Calculations on AgCu3O2 (Cmce) (temperature: 600, bands: hse06, carriers: holes, doping: 19) with phonons at Γ and the response to a field (r²SCAN+U) yield a static permittivity, as AMSET was given it of 8.1 and a polar phonon's effective energy of 21 meV.

With phonons at Γ and the response to a field (r²SCAN), we obtain for ordered Mg0.5Cd0.5Sb (No. 19) (temperature: 900, bands: hse06, carriers: holes, doping: 19) a static permittivity, as AMSET was given it of 22.7 and a polar phonon's effective energy of 16 meV.

With phonons at Γ and the response to a field (r²SCAN), we obtain for B4 ZnO a static permittivity, as AMSET was given it of 9.1 and a polar phonon's effective energy of 70 meV.

With phonons at Γ and the response to a field (r²SCAN), we obtain for alpha-Mg3Sb2 (temperature: 900, bands: hse06, carriers: holes, doping: 19) a static permittivity, as AMSET was given it of 26.8 and a polar phonon's effective energy of 26 meV.

Calculations on MgSn4Te5 (C2/m) (temperature: 600, bands: hse06, carriers: holes, doping: 19) with phonons at Γ and the response to a field (r²SCAN+rVV10) yield a static permittivity, as AMSET was given it of 347.2 and a polar phonon's effective energy of 16 meV.

With phonons at Γ and the response to a field (r²SCAN+rVV10), we obtain for LiAuGa2Te4 (No. 121) (temperature: 600, bands: hse06, carriers: electrons, doping: 19) a static permittivity, as AMSET was given it of 12.9 and a polar phonon's effective energy of 17 meV.

With phonons at Γ and the response to a field (r²SCAN+rVV10), we obtain for TlBiS4 (Ibca) (temperature: 900, bands: hse06, carriers: electrons, doping: 19) a static permittivity, as AMSET was given it of 39.4 and a polar phonon's effective energy of 20 meV.

With phonons at Γ and the response to a field (r²SCAN), we obtain for CaLa2C6 (No. 14) (temperature: 900, bands: hse06, carriers: electrons, doping: 19) a static permittivity, as AMSET was given it of 30.9 and a polar phonon's effective energy of 34 meV.

With phonons at Γ and the response to a field (r²SCAN), we obtain for Cu2CdSiS4 (No. 121) (temperature: 600, bands: hse06, carriers: holes, doping: 21) a static permittivity, as AMSET was given it of 9.5 and a polar phonon's effective energy of 29 meV.

Calculations on cubic Li3Bi (No. 225) (temperature: 300, bands: hse06, carriers: electrons, doping: 19) with phonons at Γ and the response to a field (r²SCAN+rVV10) yield a static permittivity, as AMSET was given it of 24.0 and a polar phonon's effective energy of 30 meV.

Calculations on LiNbO3-type ZnSnO3 (No. 161) (temperature: 300, bands: hse06, carriers: electrons, doping: 19) with phonons at Γ and the response to a field (r²SCAN) yield a static permittivity, as AMSET was given it of 15.8 and a polar phonon's effective energy of 58 meV.

With phonons at Γ and the response to a field (r²SCAN+rVV10), we obtain for BiInSnGeTe6 (R3) (temperature: 900, bands: hse06, carriers: electrons, doping: 19) a static permittivity, as AMSET was given it of 23.6 and a polar phonon's effective energy of 15 meV.

With phonons at Γ and the response to a field (r²SCAN+rVV10), we obtain for Bi2SeS2 (No. 166) (temperature: 900, bands: hse06, carriers: holes, doping: 19) a static permittivity, as AMSET was given it of 58.1 and a polar phonon's effective energy of 26 meV.

Calculations on Cu2CdSiTeSe3 (Cm) with phonons at Γ and the response to a field (r²SCAN) yield a static permittivity, as AMSET was given it of 11.7 and a polar phonon's effective energy of 22 meV.

Calculations on HgGa4P4Se (No. 160) with phonons at Γ and the response to a field (r²SCAN) yield a static permittivity, as AMSET was given it of 14.0 and a polar phonon's effective energy of 15 meV.

Calculations on half-Heusler ScPdBi (No. 216) (temperature: 300, bands: hse06, carriers: holes, doping: 19) with phonons at Γ and the response to a field (r²SCAN) yield a static permittivity, as AMSET was given it of 25.4 and a polar phonon's effective energy of 25 meV.

Calculations on Au4SiSe4 (No. 121) (temperature: 900, bands: hse06, carriers: holes, doping: 19) with phonons at Γ and the response to a field (r²SCAN+rVV10) yield a static permittivity, as AMSET was given it of 11.1 and a polar phonon's effective energy of 18 meV.

Calculations on CsSnAs (P63mc) (temperature: 600, bands: hse06, carriers: holes, doping: 19) with phonons at Γ and the response to a field (r²SCAN) yield a static permittivity, as AMSET was given it of 12.0 and a polar phonon's effective energy of 14 meV.

With phonons at Γ and the response to a field (r²SCAN), we obtain for Cu3HgZn2GaSiTe8 (No. 81) (temperature: 600, bands: hse06, carriers: holes, doping: 19) a static permittivity, as AMSET was given it of 13.8 and a polar phonon's effective energy of 17 meV.

Calculations on Cd2Te3O8 (No. 5) with phonons at Γ and the response to a field (r²SCAN) yield a static permittivity, as AMSET was given it of 10.3 and a polar phonon's effective energy of 37 meV.

Calculations on KNaSn2Sb2 (P3m1) (temperature: 300, bands: hse06, carriers: electrons, doping: 19) with phonons at Γ and the response to a field (r²SCAN+rVV10) yield a static permittivity, as AMSET was given it of 13.9 and a polar phonon's effective energy of 17 meV.

With phonons at Γ and the response to a field (r²SCAN), we obtain for Cs4NbInP4 (P21212) (temperature: 900, bands: hse06, carriers: holes, doping: 19) a static permittivity, as AMSET was given it of 10.9 and a polar phonon's effective energy of 15 meV.

With phonons at Γ and the response to a field (r²SCAN), we obtain for Sn3O4 (P42/mbc) (temperature: 900, bands: hse06, carriers: holes, doping: 19) a static permittivity, as AMSET was given it of 13.1 and a polar phonon's effective energy of 52 meV.

Calculations on KAlSb4 (No. 62) (temperature: 600, bands: hse06, carriers: electrons, doping: 19) with phonons at Γ and the response to a field (r²SCAN+rVV10) yield a static permittivity, as AMSET was given it of 13.0 and a polar phonon's effective energy of 17 meV.

Calculations on Li3Zr3TiNi4In3Pb (No. 160) (temperature: 300, bands: hse06, carriers: electrons, doping: 19) with phonons at Γ and the response to a field (r²SCAN) yield a static permittivity, as AMSET was given it of 33.5 and a polar phonon's effective energy of 27 meV.

With phonons at Γ and the response to a field (r²SCAN+rVV10), we obtain for Sb2TeSe2 (No. 160) (temperature: 600, bands: hse06, carriers: electrons, doping: 19) a static permittivity, as AMSET was given it of 131.7 and a polar phonon's effective energy of 20 meV.

Calculations on Cu2BeSnTe4 (No. 82) with phonons at Γ and the response to a field (r²SCAN+rVV10) yield a static permittivity, as AMSET was given it of 14.7 and a polar phonon's effective energy of 23 meV.

With phonons at Γ and the response to a field (r²SCAN+rVV10), we obtain for Ag3Au3Ge10P12 (R3m) (temperature: 900, bands: hse06, carriers: electrons, doping: 19) a static permittivity, as AMSET was given it of 20.3 and a polar phonon's effective energy of 14 meV.

Calculations on Ag2PdO2 (No. 71) (temperature: 300, bands: hse06, carriers: electrons, doping: 19) with phonons at Γ and the response to a field (r²SCAN+rVV10) yield a static permittivity, as AMSET was given it of 21.5 and a polar phonon's effective energy of 18 meV.

Calculations on K4CdGa12Sb6P4 (No. 217) (temperature: 900, bands: hse06, carriers: electrons, doping: 19) with phonons at Γ and the response to a field (r²SCAN) yield a static permittivity, as AMSET was given it of 18.3 and a polar phonon's effective energy of 17 meV.

With phonons at Γ and the response to a field (r²SCAN+rVV10), we obtain for HgAsP (No. 20) (temperature: 600, bands: hse06, carriers: holes, doping: 19) a static permittivity, as AMSET was given it of 18.0 and a polar phonon's effective energy of 10 meV.

Calculations on LiTiRhSi (No. 216) (temperature: 900, bands: hse06, carriers: holes, doping: 19) with phonons at Γ and the response to a field (r²SCAN) yield a static permittivity, as AMSET was given it of 29.4 and a polar phonon's effective energy of 39 meV.